Computed values

GGA-PBEsol run on CSi7 in #8 finished: density of states within about 0.2 eV of the Fermi level = 0.104 states/eV per atom
optB88-vdW run on Sn5C3Ge2 in P3m1 finished: density of states within about 0.2 eV of the Fermi level = 0.244 states/eV per atom
GGA-PBEsol run on CsCl-type HfCo, at 12 GPa (remark: not the ground state; doubtful) finished: density of states within about 0.2 eV of the Fermi level = 1.022 states/eV per atom, largest spin moment on one atom = 0.000 μB, Drude plasma energy (mean over directions) = 6.544 eV, resistivity times mean free path, ρλ (mean over directions) = 5.689 10⁻¹⁶ Ω m²
r²SCAN run on ordered In1.5Al0.5NSb in #35 finished: density of states within about 0.2 eV of the Fermi level = 0.246 states/eV per atom
PBE+D2 run on Cu3SbTe4 in #160, at 1.5 GPa finished: density of states within about 0.2 eV of the Fermi level = 0.563 states/eV per atom
GGA-PBEsol run on rock-salt HfN in Fm-3m finished: density of states within about 0.2 eV of the Fermi level = 0.309 states/eV per atom
GGA-PBE run on TaNiAl2 intermetallic in #119, -1.5% uniaxial strain along [001] finished: density of states within about 0.2 eV of the Fermi level = 0.778 states/eV per atom, mean Fermi velocity = 3.193 10⁵ m/s, energy relative to the unstrained cell = 1.574 meV/atom, uniaxial stress, positive in tension = -2.076 GPa
rev-vdW-DF2 run on GaAl in Cm, +4.5% shear strain between [001] and [010] finished: density of states within about 0.2 eV of the Fermi level = 0.389 states/eV per atom
SCAN run on Zn3PSb in Pmm2, +2.4% biaxial strain in the (001) plane finished: density of states within about 0.2 eV of the Fermi level = 0.161 states/eV per atom
GGA-PBE run on ZrN (zirconium nitride) in #194, on the lattice of NbN finished: density of states within about 0.2 eV of the Fermi level = 0.308 states/eV per atom
RPBE run on ZrNb3Si4 (zirconium niobium silicide) in #6 finished: density of states within about 0.2 eV of the Fermi level = 0.569 states/eV per atom
GGA-PBE run on rock-salt TiN in #225, +1.5% uniaxial strain along [001] finished: density of states within about 0.2 eV of the Fermi level = 0.436 states/eV per atom, mean Fermi velocity = 6.848 10⁵ m/s, energy relative to the unstrained cell = 3.494 meV/atom, uniaxial stress, positive in tension = 7.732 GPa